Simulation summary

Ag$_2$InGaTe$_4$ [I$\bar{4}$, tetragonal], absolute temperature 300 K | r2SCAN+rVV10 | wavenumber below which modes carry 50% of the heat in a polycrystal with 100 nm grains 30 cm^-1 | wavenumber below which modes carry 90% of the heat in a polycrystal with 100 nm grains 75 cm^-1
AgZn$_2$GaO$_4$ [I$\bar{4}$2m, tetragonal], absolute temperature 300 K | r2SCAN | wavenumber below which modes carry 50% of the heat in a polycrystal with 100 nm grains 103 cm^-1 | wavenumber below which modes carry 90% of the heat in a polycrystal with 100 nm grains 200 cm^-1
AgAl3As2Te2 [P-4m2], at 300 K | r2SCAN+rVV10 | wavenumber below which modes carry 50% of the heat in a polycrystal with 100 nm grains 75 cm^-1 | wavenumber below which modes carry 90% of the heat in a polycrystal with 100 nm grains 317 cm^-1
rhombohedral phosphorus, absolute temperature 600 K | r2SCAN+rVV10 | wavenumber below which modes carry 50% of the heat in a polycrystal with 100 nm grains 153 cm^-1 | wavenumber below which modes carry 90% of the heat in a polycrystal with 100 nm grains 300 cm^-1